Calculations on gaseous Ti(C5Me5)H3⁻ (doublet, anion of: trihydrido(pentamethylcyclopentadienyl)titanium) with ωB97X-D3(BJ) yield a minimum Ti–C distance between central atom and ligand of 2.328 Å, a largest Ti–C separation between centre and ligand of 2.439 Å, a minimum Ti–H distance between central atom and ligand of 1.798 Å, a largest Ti–H separation between centre and ligand of 1.833 Å, a smallest C5Me5-Ti-H angle of 107 degrees and a largest C5Me5-Ti-H angle of 130 degrees.